Calculated properties

## freestanding HfO2 membrane with (100) faces and 4 cation layers, derived from the monoclinic P21/c polymorph, no adsorbates
r2SCAN+rVV10 results
remark: not checked against measurements; the k-mesh can miss a band edge
ionisation energy (mean of both faces): 7.57 eV
electron affinity (mean of both faces): 3.37 eV
theoretical band gap (counting any surface states): 4.2 eV

## a free-standing (111) film of 8 cation layers cut from polar orthorhombic (Pca21) Hf0.5Zr0.5O2, polar axis c, Hf and Zr in alternate planes, with 1 × (F⁻ added on the positive face and O replaced by F on the negative face) per 45 Å² cell
one-shot HSE06 on r2SCAN+rVV10 orbitals and geometries results
remark: this method missed its lab check; the k-mesh can miss a band edge
ionisation energy (from the bulk band edge, polarization's positive face): 8.52 eV
ionisation energy (from the bulk band edge, polarization's negative face): 7.81 eV

## free-standing wz-ZnO(10-10) (bulk space group P6_3mc, thickness of 3 cation layers), no adsorbates
one-shot HSE06 on r2SCAN+rVV10 orbitals and geometries results
remark: this method missed its lab check; the k-mesh can miss a band edge
ionisation energy (from the bulk band edge, mean of both faces): 7.45 eV

## a free-standing (010) film of 8 cation layers cut from brookite (Pbca) TiO2, indexed on a 9.2 × 5.4 × 5.1 Å cell, bare
one-shot HSE06 on r2SCAN+rVV10 orbitals and geometries results
remark: this method missed its lab check; the k-mesh can miss a band edge
ionisation energy (from the bulk band edge, mean of both faces): 8.14 eV

## isolated slab with 2 metal-atom layers built from bulk antipolar Pbca ZrO2 in the (211) orientation, Miller indices referred to a 10.1 × 5.3 × 5.1 Å cell, clean surface
one-shot HSE06 on r2SCAN+rVV10 orbitals and geometries results
remark: not checked against measurements; it may have no barrier to the lower form; only metastable; the k-mesh can miss a band edge
ionisation energy (mean of both faces): 7.67 eV
electron affinity (mean of both faces): 2.48 eV
theoretical band gap (counting any surface states): 5.2 eV

## substrate-free SnO2 film (tetragonal rutile, P42/mnm) with (101) orientation and 10 layers of cations, no adsorbates
r2SCAN+rVV10 results
remark: not checked against measurements; the k-mesh can miss a band edge
ionisation energy (mean of both faces): 7.53 eV
electron affinity (mean of both faces): 6.16 eV
theoretical band gap (counting any surface states): 1.4 eV

## substrate-free GeO2 film (tetragonal rutile, P42/mnm) with (110) orientation and 4 layers of cations, (2×1) surface cell of 36 Å², 4 H2O adsorbed per side
one-shot HSE06 on r2SCAN+rVV10 orbitals and geometries results
remark: this method missed its lab check; some molecules are loosely bound and turn easily; sensitive to the arrangement of H; the k-mesh can miss a band edge
ionisation energy (from the bulk band edge, mean of both faces): 7.23 eV